Computed values

Compound & Space group & Method & Calculated band gap [eV] & experiment \\
\hline
Am$_5$Tc$_2$O$_{12}$ & #12 & r²SCAN & 0.00 & - \\
2-MnP4 & P-1 & HSE06 & 1.52 & MnP4 (monoclinic 8-layer (8L), C2/c): band gap 0.28 eV (single crystal, thermal gap, twice the resistivity activation energy, resistivity vs temperature) \\
Ta2SeS3 & P-6m2 & r2SCAN+rVV10 & 0.00 & - \\
Na$_3$AgS$_2$ & #72 & HSE06 & 3.25 & - \\